| compound | case | theory | remark | result |
|---|---|---|---|---|
| In-Zn-O in the amorphous phase (In:Zn at. ratio 1:5) | Zn atom (bonded to 5 O at 2.02 to 2.28 Å), defect-free, melt-quenched sample 2 | LAK on r2SCAN geometries | such values missed their lab check; a learned potential made the glass | nuclear quadrupole coupling constant C_Q of ⁶⁷Zn 17.3 MHz |
| amorphous In-Ga-Zn oxide (In:Ga:Zn = 1:3:2) | Zn atom (bonded to 4 O at 1.84 to 2.12 Å), defect-free, quenched sample 7 | HSE06 on r2SCAN geometries | such values missed their lab check; a learned potential made the glass | nuclear quadrupole coupling constant C_Q of ⁶⁷Zn -35.4 MHz |
| amorphous In-Ga-Zn oxide (In:Ga:Zn = 1:2:1) | Zn atom (bonded to 4 O at 1.86 to 2.15 Å), defect-free, quenched sample 3 | r2SCAN with semicore states | such values missed their lab check; a learned potential made the glass; the sign means little, as η is near 1 | nuclear quadrupole coupling constant C_Q of ⁶⁷Zn -42.0 MHz |
| a-InGaZnO4 | Zn atom (bonded to 5 O; 3.89 Å from the defect) at an O vacancy (charge 0; the missing O was bonded to 1 In, 1 Ga and 2 Zn; nearest metals Zn at 1.5 Å, Ga at 2.0 Å, Zn at 2.3 Å, In at 2.9 Å and Ga at 3.3 Å) | DFT (r2SCAN) | such values missed their lab check; a learned potential made the glass | nuclear quadrupole coupling constant C_Q of ⁶⁷Zn 13.4 MHz; quadrupolar asymmetry parameter ηQ 0.74 |